Liᵢ× in ordered In₀.₂Ga₀.₈P₀.₄As₀.₆ (space group I4̄m2) (50-atom cell) was studied in PBEsol, where its calculated widest gap near the Fermi level equals 0.588 eV and its calculated gap between filled and empty levels equals 0.000 eV.
Within HSE06, the (112̄0) Se1 Te1 Tl1 Y1 surface (space group P6̄m2) (4.2 Å film) is found to have a calculated band gap of 2.9 eV.